First-principles data

When the point defect Mg_Ni in nickel silicide (NiSi) (space group Pmmn) (1/16 substitution) is calculated with OFR2, the density of states within about 0.4 eV of the Fermi level is 0.343 states/eV per atom. When the point defect V_Sc⁰ in scandium niobium boride (Sc2NbB6) (space group P6/mmm) (supercell size: 27 atoms) is calculated with r²SCAN, the density of states within about 0.4 eV of the Fermi level is 0.194 states/eV per atom. We ran HSE06 on a neutral O vacancy (4-fold site) in SrTa2Nb2O6 (space group P4/mmm) (33-atom cell) and found that its density of states within about 0.4 eV of the Fermi level is 0.245 states/eV per atom. When the point defect Sb_Au in NbAu2 intermetallic (space group P6/mmm) (1/18 substitution) is calculated with HISS, the density of states within about 0.4 eV of the Fermi level is 0.391 states/eV per atom. We ran PBEsol on Hf substituting for Ti in L12 TiIr3 (space group Pm-3m) (1 in 8) and found that its density of states within about 0.4 eV of the Fermi level is 0.728 states/eV per atom. We ran PBEsol on the point defect Cu_Co (site 2 of 2) in Fe3Co4 intermetallic (space group R-3m) (1/16 substitution) and found that its density of states within about 0.4 eV of the Fermi level is 0.846 states/eV per atom, its spin polarisation near the Fermi level is -54.13 %, its net spin moment of the cell is 57.2 μB and its largest spin moment on one atom is 2.729 μB. When HfFe2Al intermetallic (space group P4/mmm) is calculated with r²SCAN (remark: doubtful: the run may have ended in a false, metastable or unconverged electronic or spin state), the density of states within about 0.4 eV of the Fermi level is 0.673 states/eV per atom, the spin polarisation near the Fermi level is -66.43 % and the largest spin moment on one atom is 0.612 μB. We ran r2SCAN+rVV10 on the point defect H_i⁰ in Ti2Rh9Cu intermetallic (space group P4/mmm) (supercell size: 48 atoms) and found that its density of states within about 0.4 eV of the Fermi level is 0.847 states/eV per atom. When the point defect Pt_Pd in Co5Pd intermetallic (space group P-3m1) (25% Pt-doped) is calculated with LDA, the density of states within about 0.4 eV of the Fermi level is 1.104 states/eV per atom, the spin polarisation near the Fermi level is -34.56 %, the net spin moment of the cell is 32.93 μB and the largest spin moment on one atom is 1.717 μB. We ran v2-sregTM on iron sulfide (Fe2S3) (space group R-3c) and found that its density of states within about 0.4 eV of the Fermi level is 0.675 states/eV per atom. When vanadium tungsten silicide (VW4Si10) (space group Fmmm) is calculated with vdW-DF3-opt2, the density of states within about 0.4 eV of the Fermi level is 0.233 states/eV per atom. When a neutral Ni vacancy in Fe7Ni (space group I4/mmm) (32-atom cell) is calculated with r²SCAN, the density of states within about 0.4 eV of the Fermi level is 0.579 states/eV per atom, the spin polarisation near the Fermi level is -56.03 %, the net spin moment of the cell is 78.47 μB and the largest spin moment on one atom is 2.933 μB. We ran r²SCAN on the point defect Ru_Co (next to 1 Cu, 1 In and 6 Sb) in indium copper cobalt antimonide (In3Cu2Co2Sb3) (space group P3m1) (1/6 substitution) and found that its density of states within about 0.4 eV of the Fermi level is 0.431 states/eV per atom. We ran rVV10 on HgInCl (space group I4/mmm) and found that its density of states within about 0.4 eV of the Fermi level is 0.084 states/eV per atom. We ran r²SCAN on CsCl-type RuAl and found that its density of states within about 0.4 eV of the Fermi level is 0.730 states/eV per atom. When the point defect V_Ba⁰ (site 2 of 2) in barium yttrium iron oxide (Ba3YFe2O9) (space group P-3m1) (supercell size: 30 atoms) is calculated with HSE06, the density of states within about 0.4 eV of the Fermi level is 0.091 states/eV per atom, the spin polarisation near the Fermi level is -13.60 %, the net spin moment of the cell is 12 μB and the largest spin moment on one atom is 2.941 μB. When the point defect V_Mg⁰ (next to 4 Ca and 8 Mg) in CaMg5La2 intermetallic (space group C2/m) (supercell size: 32 atoms) is calculated with HISS, the density of states within about 0.4 eV of the Fermi level is 0.645 states/eV per atom. When the point defect V_O⁰ in lanthanum oxide (La2O) (space group P4/mmm) (supercell size: 24 atoms) is calculated with r²SCAN, the density of states within about 0.4 eV of the Fermi level is 0.980 states/eV per atom. We ran HISS on the point defect P_B (site 2 of 3) in magnesium aluminum boride (Mg2Al3B10) (space group P6/mmm) (2.5% P-doped) and found that its density of states within about 0.4 eV of the Fermi level is 0.079 states/eV per atom. We ran PBEsol on the point defect V_Te⁰ in hafnium platinum telluride (Hf6PtTe2) (space group P31m) (supercell size: 27 atoms) and found that its density of states within about 0.4 eV of the Fermi level is 0.733 states/eV per atom. When the point defect V_Bi⁰ (site 2 of 3) in scandium bismuth selenide (Sc3Bi2Se) (space group C2/m) (supercell size: 36 atoms) is calculated with HSE06, the density of states within about 0.4 eV of the Fermi level is 0.380 states/eV per atom. When the point defect Pd_Al⁰ (next to 6 Al, 2 Pd and 6 Ru) in Ru3PdAl4 intermetallic (space group Pmmm) (supercell size: 32 atoms) is calculated with PBEsol, the density of states within about 0.4 eV of the Fermi level is 0.527 states/eV per atom. We ran PBEsol on the point defect Ga_Zn (site 3 of 3) in Zn12In intermetallic (space group I4/mmm) (4.17% Ga-doped) and found that its density of states within about 0.4 eV of the Fermi level is 0.299 states/eV per atom. When the point defect N_i⁰ in barium calcium iridium nitride (BaCaIr2N2) (space group P-4m2) (supercell size: 24 atoms) is calculated with PBEsol (remark: doubtful), the density of states within about 0.4 eV of the Fermi level is 0.329 states/eV per atom.